Task: estimate the rev-vdW-DF2//r²SCAN+rVV10 result for HF on bare TiO₂ anatase (001) (coverage 0.78 per nm², reacted: split into F (on Ti) and H (on O), 1 F-H bond opened) (remark: not checked against measurements; the real surface's reconstruction is left out).
Answer: reactive adsorption energy E_ads vs. gas-phase adsorbate (more negative = stronger binding) -2.40 eV

Q: What does r²SCAN+rVV10 give for SiH₂ precursor or reactant on an unpassivated α-Al₂O₃(0001) surface (coverage 0.73 per nm², reacted: split into Si (on O) and 2 × H (on Al), 2 Si-H bonds opened) (remark: not checked against measurements; other products may be lower)?
A: The reactive adsorption energy E_ads vs. gas-phase adsorbate (more negative = stronger binding) is -3.56 eV.

Q: What does RPBE-D3//r²SCAN+rVV10 give for Sn(NMe2)4 adsorbed on α-cristobalite SiO2(101) with 4.9 Si-CH3 per nm² (coverage 0.61 per nm², reacted: split into SnC7H21N3 (with CH3 from the surface, unbound) and C2H6N (on Si), 1 Sn-N bond opened) (remark: not checked against measurements; other products may be lower)?
A: The reactive adsorption energy E_ads vs. gas-phase adsorbate (more negative = stronger binding) is -1.51 eV.

Task: estimate the RPBE-D3//r²SCAN+rVV10 result for CO₂ adsorbed on the hydroxylated monoclinic HfO₂ (1̄11) surface (2.3 terminal OH/nm² and 2.3 bridging OH/nm²) (coverage 0.76 per nm², reacted: CHO3 (with OH from the surface, on Hf)) (remark: not checked against measurements; other products may be lower).
Answer: reactive adsorption energy E_ads vs. gas-phase adsorbate (more negative = stronger binding) -0.63 eV

Q: What does r²SCAN+rVV10 give for AlMe2Cl adsorbed on bare diamond(100), with symmetric dimers (2×1) (coverage 0.99 per nm², reacted: split into AlCH2Cl (on C), CH3 (on C) and H (on C), 1 Al-C and 1 C-H bonds opened) (remark: this method missed its lab check; counts from the monomer, though the vapour can be largely dimers; other products may be lower)?
A: The reactive adsorption energy E_ads vs. gas-phase adsorbate (more negative = stronger binding) is -6.85 eV.

Q: What does r²SCAN+rVV10 give for GaCl₃ on hydroxylated wurtzite ZnO(0001) (5.6 bridging OH/nm²) (coverage 0.92 per nm², reacted: split into GaCl2 (on O and Zn) and Cl (on Zn), 1 Ga-Cl bond opened) (remark: not checked against measurements; the slab has an unscreened polarization field; counts from the monomer, though the vapour can be largely dimers; other products may be lower)?
A: The reactive adsorption energy E_ads vs. gas-phase adsorbate (more negative = stronger binding) is -4.16 eV.

Task: estimate the HSE06-D3//r²SCAN+rVV10 result for SiCl₄ on a GaN(101̄0) slab terminated by one OH per top Ga atom and one H per top N atom (coverage 1.01 per nm², reacted: split into SiOHCl3 (with OH from the surface, unbound) and Cl (on Ga), 1 Si-Cl bond opened) (remark: not checked against measurements; other products may be lower).
Answer: reactive adsorption energy E_ads vs. gas-phase adsorbate (more negative = stronger binding) -1.83 eV

Q: What does r²SCAN+rVV10 give for SiH₄ on pristine β-Mo₂N-type tetragonal W₂N(001) (coverage 0.68 per nm², reacted: split into SiH (on W) and 3 × H (on W), 3 Si-H bonds opened) (remark: this method missed its lab check; the surface is metastable, as it has a lower form)?
A: The reactive adsorption energy E_ads vs. gas-phase adsorbate (more negative = stronger binding) is -4.01 eV.

Task: estimate the RPBE result for CH₃ on NH-terminated TiN(111), with 1 ML NH in the next-layer N sites (coverage 1.08 per nm², reacted: CH4 (with H from the surface, unbound)) (remark: not checked against measurements; an idealized termination; other products may be lower).
Answer: reactive adsorption energy E_ads vs. gas-phase adsorbate (more negative = stronger binding) -1.94 eV

Q: What does ωB97M-V//r²SCAN+rVV10 give for acetylacetone (enol) adsorbed on bare bixbyite Y2O3(111) (coverage 0.52 per nm², reacted: split into C5H7O2 (on Y) and H (on O), 1 O-H bond opened) (remark: other products may be lower)?
A: The reactive adsorption energy E_ads vs. gas-phase adsorbate (more negative = stronger binding) is -3.68 eV.

Task: estimate the ωB97M-V//r²SCAN+rVV10 result for HI adsorbed on Si(100)-(2×1), with one OH and one H on each dimer, and every OH on the same side of the row (coverage 0.85 per nm², reacted: split into I (on Si) and H (on Si), 1 I-H bond opened) (remark: not checked against measurements; other products may be lower).
Answer: reactive adsorption energy E_ads vs. gas-phase adsorbate (more negative = stronger binding) -0.65 eV

Q: What does r²SCAN+rVV10 give for CF2 adsorbed on bare Cu2O(111) (coverage 0.81 per nm², reacted: split into CF (on Cu and O) and F (on Cu), 1 C-F bond opened) (remark: not checked against measurements; other products may be lower)?
A: The reactive adsorption energy E_ads vs. gas-phase adsorbate (more negative = stronger binding) is -3.14 eV.

Task: estimate the ωB97M-V//r²SCAN+rVV10 result for atomic O adsorbed on Ge(100)-(2×1), with one H on each dimer atom (coverage 0.78 per nm², reacted: OH (with H from the surface, on Ge)) (remark: not checked against measurements; other products may be lower).
Answer: reactive adsorption energy E_ads vs. gas-phase adsorbate (more negative = stronger binding) -5.27 eV

Task: estimate the vdW-DF2 result for InMe3 on the adsorbate-free Cu(100) surface (coverage 0.99 per nm², reacted: split into InCH3 (on Cu) and 2 × CH3 (on Cu), 2 In-C bonds opened) (remark: the same calculation in r2SCAN+rVV10 missed its lab check).
Answer: reactive adsorption energy E_ads vs. gas-phase adsorbate (more negative = stronger binding) -0.50 eV

Q: What does RPBE give for H₂O₂ adsorbed on a bare NiSi(010) slab, Pnma convention with the shortest lattice constant along b (coverage 0.89 per nm², reacted: split into 2 × OH (on Si), 1 O-O bond opened) (remark: not checked against measurements; the thin slab distorts; the surface is metastable, as it has a lower form; other products may be lower)?
A: The reactive adsorption energy E_ads vs. gas-phase adsorbate (more negative = stronger binding) is -5.69 eV.

Q: What does ωB97M-V//r²SCAN+rVV10 give for MoO2Cl2 adsorbed on bare β-Ga2O3(010) (coverage 0.73 per nm², reacted: split into MoO2Cl (on Ga and O) and Cl (on Ga), 1 Mo-Cl bond opened) (remark: not checked against measurements; the surface is metastable, as it has a lower form; other products may be lower)?
A: The reactive adsorption energy E_ads vs. gas-phase adsorbate (more negative = stronger binding) is -4.24 eV.